Simulation summary

crystal & space group & system & experimental value & functional & remark & result \\
\hline
Al5P3As2 & Imm2, No. 44 & - & - & PBE+D3(BJ) & doubtful & mean electron effective mass 0.34 electron masses \\
MoSTe & P63mc & sheet, 2 layers & - & r2SCAN+rVV10 & - & work function 3.40 eV \\
Ba2HfZrS6 & P2_1/c, No. 14 & - & - & DFT (PBEsol) & - & volume 24.0 Å³ per atom \\
4H-SiC & P63mc & - & band gap = 3.2 eV (4H, 298 K) & HSE06 hybrid DFT & - & calculated band gap 3.16 eV \\
ScInSi2O7 & C2 & N substituting for O (site 3 of 4), 1 in 21 & - & DFT (PBEsol) & - & net spin moment of the cell 1 μB; largest spin moment on one atom 0.470 μB \\
SnPb2SeTe2 (10-10) surface & P-3m1, No. 164 & d_slab = 11.5 Å & - & DFT (PBEsol) & - & mean distance to the nearest neighbour 2.976 Å; distance between the film's outermost nuclei 10.37 Å; shortest distance between two atoms 2.860 Å \\
MgZn3S3Se (11-20) surface & R3m, No. 160 & d_slab = 3.9 Å & - & DFT-LDA & - & electron affinity 3.42 eV \\
K3NaTeSeO8 & P3m1, No. 156 & - & - & DFT-LDA & doubtful: it includes the strain energy of another functional's geometry & energy of mixing from K3NaSe2O8 and K3NaTe2O8 in the P-3m1 structure 5.358 meV/atom \\
Mg3Al2O6 & R3m, No. 160 & - & - & r2SCAN meta-GGA & doubtful: it includes the strain energy of another functional's geometry & formation energy -3.05 eV per atom \\
HfTiN2 (10-10) surface & P-3m1, No. 164 & d_slab = 10.7 Å & - & WC & - & density of states at the Fermi level 0.422 states/eV per atom \\
NaH4PO5 & P21/m & - & - & SCAN & - & mean electron effective mass 0.51 electron masses \\
CdZn2O3 & P63mc & neutral Zn vacancy (site 2 of 2), 36-atom cell & - & DFT (PBEsol) & - & mean outward shift of the defect site's first shell of neighbours 0.319 Å; largest shift of a host atom 0.397 Å \\
MgZnSe2 (11-20) surface & P3m1, No. 156 & d_slab = 10.4 Å & - & DFT (PBE) & - & electron affinity 3.73 eV \\
TiRuO4 & P-421m & N substituting for O (next to 1 Ru and 2 Ti), 12.5% N & - & SCAN & - & density of states within about 0.4 eV of the Fermi level 0.487 states/eV per atom \\
Au2CuSn3 (11-20) surface & R-3c, No. 167 & d_slab = 3.7 Å & - & DFT (PBEsol) & - & surface energy 0.64 J/m² \\
Li2HfO3 & C2/m & - & Li2HfO3 (monoclinic, C2/c): formation enthalpy = -1774 kJ/mol, or -3.0644 eV/atom (298 K) & r2SCAN meta-GGA & doubtful: it includes the strain energy of another functional's geometry & formation energy -3.10 eV per atom \\
pyrite-type palladium diselenide & - & neutral Se vacancy (V_Se), 24-atom host supercell & - & r2SCAN meta-GGA & - & density of states within about 0.4 eV of the Fermi level 0.579 states/eV per atom \\
ZnCd2Hg3S3Te3 & Cm, No. 8 & - & - & DFT-LDA & - & calculated gap between filled and empty levels 0.000 eV \\
trigonal Te & P3121 & (0001) surface, 9.9 Å film & - & DFT (PBEsol) & doubtful & mean distance to the nearest neighbour 2.804 Å; shortest distance between two atoms 2.730 Å \\
titanium(IV) oxide-II (010) surface & Pbcn, No. 60 & d_slab = 5.5 Å & - & DFT (PBEsol) & - & mean distance to the nearest neighbour 1.828 Å; distance between the film's outermost nuclei 4.316 Å; shortest distance between two atoms 1.802 Å \\
CaZnO2 & P3m1 & neutral Ca-on-Zn antisite (site 2 of 3), 36-atom cell, from the pure elements & - & PET-OMat-S (machine-learned potential) & - & formation energy -3.43 eV \\
Ga4As3N & P-43m, No. 215 & P atom occupying an As lattice site (P_As), 1-in-12 replacement & - & DFT-LDA & doubtful & density of states within about 0.4 eV of the Fermi level 0.101 states/eV per atom \\
Mg5Pb & P-62m & In substituting for Mg (next to 10 Mg and 2 Pb), 1 in 30 & - & DFT (PBEsol) & doubtful & substitution energy -0.19 eV \\
orthorhombic tridymite (SiO2) & C2221 & (110) surface, 13.1 Å film & SiO2 (phase not stated): mean surface energy = 0.287 J/m² & DFT (PBEsol) & - & surface energy 1.88 J/m² \\
SnSiO4 & Cmmm, No. 65 & neutral O vacancy (V_O) (4-fold site), 24-atom host supercell & - & PBE0 & - & calculated widest gap near the Fermi level 4.093 eV; calculated gap between filled and empty levels 4.093 eV \\
W3MoSTe7 & Pm, No. 6 & ultrathin sheet, 2-layer slab & - & DFT (PBEsol) & doubtful & work function 3.60 eV \\
VCoNiSi3 & R3m, No. 160 & Ru atom occupying a Co lattice site (Ru_Co), doped with 25% ruthenium & - & DFT (PBEsol) & - & lattice constant a 3.802 Å; lattice constant c 19.01 Å; mean distance from the doped site to its 8 nearest neighbours 2.400 Å; change in volume per atom 2.559 % \\
Zn6P3I2Cl & - & ultrathin sheet & - & HSE06@PBE & doubtful & electron affinity 2.71 eV \\
Pt4S4Te3Se & - & ultrathin sheet & - & optB88-vdW & doubtful & ionization potential 6.45 eV \\
In2AsSb (11-20) surface & P3m1, No. 156 & d_slab = 8.9 Å & - & AM05 & - & ionization potential 4.85 eV \\
PbZrS2F2 & P4mm, No. 99 & ultrathin sheet, layer number N = 1 & - & r2SCAN meta-GGA & doubtful & ionization potential 7.06 eV \\
Mg3STe2 (11-20) surface & P3m1, No. 156 & d_slab = 8.7 Å & - & DFT (PBEsol) & - & ionization potential 5.83 eV \\